formula; system; method; remark; net s spin on the atom (in its PAW sphere) [electrons]; net p spin on the atom (in its PAW sphere) [electrons]; net d spin on the atom (in its PAW sphere) [electrons]
low-density a-InGaZnO4 model with ρ = 5.53 g·cm⁻³; "Zn atom (neighbours O at 1.91, 1.92 and 2.01 Å; H at 1.77 Å; nearest metal Zn at 3.13 Å; 1.77 Å from the defect) at an O vacancy holding two H (charge +1; as two H on metals; the missing O was bonded to 1 Ga and 2 Zn; nearest metals Zn at 1.8 Å, Ga at 2.2 Å, Zn at 2.5 Å, Zn at 3.3 Å and Ga at 3.7 Å)"; LAK on r²SCAN geometries; "a learned potential made the glass; the structure isn't a minimum in HSE06; this form is never the stable one in HSE06"; -0.007; 0.010; 0.050